First-principles data

Formula & Symmetry & Method & Result \\
\hline
Ba2Ca3Zn2 & Cmmm & r²SCAN & volume-specific absorption cross-section σ_abs/V of a small sphere in H₂O (400–700 nm) 44 μm²/μm³; volume-specific absorption cross-section σ_abs/V of a small sphere in H₂O (700–1350 nm) 6.2 μm²/μm³ \\
Al7Se10 & R32 & r²SCAN+rVV10 & cell volume per atom 25.3 Å^3/atom \\